Simulation summary

clean m-HfO2(-111), etch step *Hf + *OH + HBr(g) → *Hf-Br + H2O(g) (HBr turning OH into H2O; once the site has reacted with 1 HBr), 1.31 nm² cell / r2SCAN+rVV10 (remark: not checked against measurements; other bonds change too) / reaction energy (from the separated reactants to the separated products): -0.18 eV / desorption energy of the gaseous product: 0.73 eV
the reaction N2* → 2 N* on Ru(10-11) / RPBE//rev-vdW-DF2 (remark: not checked against measurements) / reaction energy (each species adsorbed separately): -1.31 eV
SiF2N(CH3)2* decomposition to N(CH3)2* + SiF2* on an Ni-terminated δ-Ni2Si(100) slab with axes labelled so that b < a < c / rev-vdW-DF2 (remark: not checked against measurements) / reaction energy (each species adsorbed separately): 0.60 eV
the reaction SiCl2N(CH3)2* → SiClN(CH3)2* + Cl* on Si-terminated NiSi2(111) / RPBE//rev-vdW-DF2 (remark: not checked against measurements) / reaction energy (each species adsorbed separately): -0.12 eV
Mo(110) with 3.6×10¹⁴ cm⁻² Br adsorbed on the terrace, etch step *MoBr3 + *Br → MoBr4(g) (the Mo is an adatom, and takes Br from the terrace), 1.12 nm² cell / rev-vdW-DF2//r2SCAN+rVV10 (remark: not checked against measurements; the initial surface has a lower form) / reaction energy (to the adsorbed products, before desorption): -0.12 eV
model SiOCH: methylated a-SiO2, 2.8 Si-CH3 nm⁻², 1.4 OH nm⁻², reaction O-H* + Hf(MeCp)2Me2 → O-Hf(MeCp)Me2* + MeCpH (Hf(MeCp)2Me2 = dimethylbis(methylcyclopentadienyl)hafnium), 1.45 nm² cell / ωB97M-V//r2SCAN+rVV10 (remark: not checked against measurements; one patch of a glass that a learned potential made; the slab may have a lower form) / reaction energy (from the separated reactants to the adsorbed products): -1.02 eV / reaction energy (from the separated reactants to the separated products): -0.44 eV / desorption energy of the gaseous product: 0.57 eV
reaction RhCl3* + Si* → RhCl2* + SiCl* on Si-terminated MnP-type RhSi(011) (axes b < a < c) / RPBE//rev-vdW-DF2 (remark: this method puts whole depositions too far uphill) / reaction energy (each species adsorbed separately): -0.53 eV
W native oxide, modeled as a-WO3 with 4.1 OH/nm², reaction O-H* + MoO2Cl2 → O-MoO2Cl* + HCl at a full inhibitor layer of acetic acid (bound by AcOH + OH* → C2H3O2* + H2O; 3.4 per nm²), 1.46 nm² cell / rev-vdW-DF2//r2SCAN+rVV10 (remark: not checked against measurements; one patch of a glass that a learned potential made) / reaction energy (from the separated reactants to the adsorbed products): 0.23 eV / reaction energy (from the separated reactants to the separated products): 0.62 eV
clean p(2×2)-reconstructed Ge(100) surface with buckled dimers, etch step (*Ge)2(*GeBr)GeBr → (*Ge)2GeBr2 + *Ge (Br moving from its neighbour; once the site has reacted with 1 Br2), 1.28 nm² cell / HSE06-D3(BJ)//r2SCAN+rVV10 (remark: not checked against measurements; other bonds change too; the product isn't quite the equation's) / reaction energy: 0.31 eV
*Ti(CH3)2 → *Ti(CH2)(CH3) + *H on Al3Ti(110) (Al-terminated) / RPBE//rev-vdW-DF2 (remark: this method puts whole depositions too far uphill) / reaction energy (each species adsorbed separately): 0.42 eV
reaction Cu(dmap)* → Cu(CH3N(CH3)CH2C(CH3)O)* + H* on Cu(111), dmap: 1-dimethylamino-2-propoxide / RPBE//rev-vdW-DF2 (remark: this method puts whole depositions too far uphill) / reaction energy (each species adsorbed separately): -0.01 eV
amorphous Si3N4 with surface densities of 4.3 NH2 and 4.3 NH per nm², reaction [C2H3O2]* + Hf(NMe2)4 → NMe2* + [C2H3O2]Hf(NMe2)3 (Hf(NMe2)4 = tetrakis(dimethylamido)hafnium) at a full inhibitor layer of acetic acid (bound by AcOH + NH2* → C2H3O2* + NH3; 4.3 per nm²), 1.16 nm² cell / ωB97M-V//r2SCAN+rVV10 (remark: not checked against measurements; its edge-sharing tetrahedra may be unusually reactive; one patch of a glass that a learned potential made; the slab has a lower form) / reaction energy (from the separated reactants to the adsorbed products): -1.59 eV / reaction energy (from the separated reactants to the separated products): -0.70 eV
reaction NbHCp2* → NbCp2* + H* on Si-terminated NbSi2(10-12) / rev-vdW-DF2 (remark: this method puts whole depositions too far uphill) / reaction energy (each species adsorbed separately): -0.01 eV
elementary step cyclo[CCCH2CH2CCHCH2CH]* + O* -> cyclo[CCCH2CHCCHCH2CH]* + OH* on the Ir(111) surface / rev-vdW-DF2 (remark: not checked against measurements) / reaction energy (each species adsorbed separately): 0.32 eV
amorphous Ta2O5 with 4.7 OH per nm², reaction HfCl4 → HfCl3* + Cl*, 1.27 nm² cell / rev-vdW-DF2//r2SCAN+rVV10 (remark: not checked against measurements; one patch of a glass that a learned potential made; the slab has a lower form) / reaction energy (from the separated reactants to the adsorbed products): -1.75 eV
the reaction CNH2* → NH2* + C* on Si-terminated tetragonal WSi2(112) / rev-vdW-DF2 (remark: not checked against measurements; the surface itself rearranges) / reaction energy (each species adsorbed separately): -0.51 eV
reaction BOCH(CH2N(CH3)2)(CH3)* → dmap* + B* on Ni(111), dmap: 1-dimethylamino-2-propoxide / RPBE//rev-vdW-DF2 (remark: not checked against measurements) / reaction energy (each species adsorbed separately): 1.71 eV
surface reaction TiF_ad → Ti_ad + F_ad on the Al termination of γ-TiAl(110) / rev-vdW-DF2 (remark: this method puts whole depositions too far uphill) / reaction energy (each species adsorbed separately): 0.75 eV
Si(111), with one Cl on each top Si atom, etch step (*Si)SiCl3 + *Si-Cl → *Si-*Si + SiCl4(g), where the two that stay were already bonded before the step (SiCl4 leaving, with a neighbour's Cl; once the site has reacted with 2 HCl), 1.15 nm² cell / r2SCAN+rVV10 (remark: not checked against measurements; includes the strain of a crowded layer) / reaction energy (to the separated products, at the best site found): -0.15 eV / reaction energy (to the adsorbed products, before desorption): -0.54 eV
surface reaction CH3CH2CH* → CH3CH2C* + H* on the Si-terminated IrSi(011) surface (axes b < a < c) / RPBE//rev-vdW-DF2 (remark: not checked against measurements) / reaction energy (each species adsorbed separately): 0.46 eV
BHF(a) → BF(a) + H(a) on the Pt(111) facet / optB88-vdW//rev-vdW-DF2 (remark: not checked against measurements) / reaction energy (each species adsorbed separately): -1.24 eV
*(CH3)3CN → *CH3C(CH2)(CH3)N + *H on Mo5Si3(110) (Si-terminated) / r2SCAN+rVV10//rev-vdW-DF2 (remark: not checked against measurements) / reaction energy (each species adsorbed separately): 0.02 eV
elementary step CH3NCH* → CH2NCH* + H* on the N-terminated (10-11) surface of ε-phase TaN / optB88-vdW//rev-vdW-DF2 (remark: not checked against measurements) / reaction energy (each species adsorbed separately): -0.49 eV
decomposition of adsorbed CCHCHCCO to adsorbed CCHCHC and adsorbed CO on the Rh(211) surface / rev-vdW-DF2 (remark: not checked against measurements) / reaction energy (each species adsorbed separately): -1.00 eV
*CH3F → *CH3 + *F on CoSi2(111) (Si-terminated) / rev-vdW-DF2 (remark: not checked against measurements) / reaction energy (each species adsorbed separately): -1.90 eV
Si0.5Ge0.5(100)-(2×1), with one H on each dimer atom, etch step F2(g) → F (on a further Si) + F (on the site's own Si and its neighbour Ge), with the surface's Si-Ge (the named bond) parted (the first reaction of F2 near the Si-Ge dimer bond of (*Ge)(*GeH)(*Si)SiH), at a site where one Si atom starts bonded to H at 1.49, Si at 2.36, Ge at 2.40, Ge at 2.45 Å, 1.22 nm² cell / RPBE//r2SCAN+rVV10 (remark: not checked against measurements; one random arrangement of the alloy) / reaction energy (from the separated reactants to the product): -5.21 eV
reaction CHC* → C2* + H* on Si-terminated ZrSi2(021) (axes c < a < b) / optB88-vdW//rev-vdW-DF2 (remark: not checked against measurements) / reaction energy (each species adsorbed separately): -0.07 eV
CHNC(CH3)NC* dissociation to CNC(CH3)NC* + H* on the CoSi(100) surface exposing both Co and Si / r2SCAN+rVV10//rev-vdW-DF2 (remark: not checked against measurements; the slab's lower magnetic state isn't used) / reaction energy (each species adsorbed separately): 0.41 eV
adsorbate-free amorphous InGaZnO4, etch step HCl(g) → Cl (on 2 Zn) + H (on 1 O) (HCl splitting its H-Cl bond, starting over In and O), 1.16 nm² cell / RPBE//r2SCAN+rVV10 (remark: not checked against measurements; one patch of a glass that a learned potential made) / reaction energy (from the separated reactants to the product): -1.83 eV
Si2H6(ads) → SiH3SiH2(ads) + H(ads) on C54 TiSi2(111) (Si termination, CH3CH(CH3)O precoverage 4.4 nm⁻²), 1.36 nm² cell / r2SCAN+rVV10//rev-vdW-DF2 (remark: not checked against measurements; the surface itself rearranges; the layer rearranges into a lower form than its reference; an adsorbed state may be short-lived; the layer rearranges into a higher form than its reference, and a lower one may exist; the layer has a lower arrangement that the search missed; the search may have missed a lower arrangement of the layer) / reaction energy (each species adsorbed separately): 0.44 eV
bare W(110), reaction HfCp(NMe2)3 → C11H22HfN3* + H* (by C-H scission; HfCp(NMe2)3 = (cyclopentadienyl)tris(dimethylamido)hafnium) at a full inhibitor layer of pyridine (bound by pyridine → C5H4N* + ½ H2; 4.7 per nm²), less one molecule per cell,, 1.48 nm² cell / r2SCAN+rVV10 (remark: not checked against measurements; a product has no bond to the surface, and might desorb; the inhibitors move aside, over an unknown barrier) / reaction energy (from the separated reactants to the adsorbed products): -0.43 eV
*SiH3Br → *SiH2Br + *H on Mo3Si(110) (Si-terminated) / optB88-vdW//rev-vdW-DF2 (remark: not checked against measurements) / reaction energy (each species adsorbed separately): 0.24 eV